First-principles data

Q: What does r2SCAN+U give for a (100)-oriented LiMnVF6 surface [P42nm, no. 102] (terminated by 3 F, with LiMnV beneath, from the bulk band edges)?
A: The ionization potential (IP) is 6.6 eV.

Q: What does r2SCAN+rVV10 give for a (0001) slab of erniggliite (Tl2SnAs2S6) (Tl-terminated, with 3 S beneath, from the bulk band edges)?
A: The ionization potential (IP) is 5.2 eV.

Q: What does DFT (r2SCAN) give for the (100) surface of NaInW2O8 [P2/c] (ending in half a plane of Na over O, from the bulk band edges)?
A: The ionization potential (IP) is 4.9 eV.

Q: What does hybrid DFT (HSE06) give for a (100)-oriented ferroelectric KDP surface (O-terminated, with HO beneath, from the bulk band edges)?
A: The ionization potential (IP) is 8.6 eV.